DFT results

formula & symmetry & system & expt. & method & remark & formation energy per atom [eV atom⁻¹] \\
\hline
ordered ZrTeSe0.5S0.5 & P3m1, no. 156 & - & - & PBE+D3(BJ) & - & -1.19 \\
rock-salt aluminum arsenide & - & - & AlAs (F-43m): formation enthalpy = -27.8 kcal/mol (298 K) & r2SCAN+D3(BJ) & doubtful: it includes the strain energy of another functional's geometry & -0.28 \\
EuNiGe & P2_1/c, no. 14 & - & - & PBE+U & - & -0.55 \\
wurtzite CdTe & P63mc & started as wurtzite & CdTe (F-43m): formation enthalpy = -24.3 kcal/mol, or -0.5269 eV/atom (298 K) & WC & - & -0.38 \\
Au3Ag3Bi2 & Pmm2, no. 25 & - & - & r2SCAN & doubtful: it includes the strain energy of another functional's geometry & 0.16 \\
Pb2CdFeO4 & Pmmm, no. 47 & - & - & PBEsol & - & -0.92 \\
ordered In0.6Ga0.2Al0.2As & Cm, no. 8 & - & - & PBEsol & doubtful: it includes the strain energy of another functional's geometry & -0.25 \\
SiSBr2 & C2/m, no. 12 & - & - & PET-OMat-S (machine-learned potential) & doubtful: it includes the strain energy of another functional's geometry & -0.13 \\
ordered In0.5Ga0.5Se & R3m, no. 160 & - & - & r2SCAN+rVV10 & - & -0.63 \\
TiHfC2 & P63mc & - & - & PBE & - & -0.38 \\
Mg2HgIn2Pb & Pm, no. 6 & - & - & LDA & - & -0.13 \\
HfZr4CN4 & R3m, no. 160 & - & - & PBE & - & -1.61 \\
ScV3As5 & P-62m & - & - & MACE-MPA-0 (machine-learned potential) & - & 0.03 \\
Sn3Ge4SeTe6 & Cm, no. 8 & - & - & PBEsol & - & -0.19 \\
PtS2 & Pa-3 & - & PtS2 (P-3m1): formation enthalpy = -26 kcal/mol (298 K) & PBE+D3(BJ) & - & -0.24 \\
Li2AuZnCd4 & R3m, no. 160 & - & - & PET-OMAD-S (machine-learned potential) & - & -0.21 \\